Calculated properties

Formula  System  Theory  Remark  Result
non-crystalline In-Ga oxide of metal composition In:Ga = 1:2  O atom (bonded to 3 Ga; 3.80 Å from the defect) at interstitial H (charge -1; as a hydroxyl; nearest metals Ga at 2.4 Å, Ga at 2.6 Å, In at 2.7 Å, Ga at 2.9 Å and In at 2.9 Å)  HSE06 on r2SCAN geometries  such values missed their lab check; a learned potential made the glass; metals trap two of the electrons, and in HSE06 such forms are almost never as stable as charge +1; includes a lasting rearrangement of the glass  C_Q(¹⁷O) 4.84 MHz
initially bare GaN(10-10), after replacing 2 N by 3 O at 6.1 places per nm²  reaction 2 N(surface) + 3 H2O(g) → 3 O(surface) + 2 NH3(g), 0.99 nm² cell  RPBE//r2SCAN+rVV10  not checked against measurements  average reaction energy from zero to this coverage -2.38 eV; avg. reaction energy, initial coverage 4.1 nm⁻², final coverage as stated -2.02 eV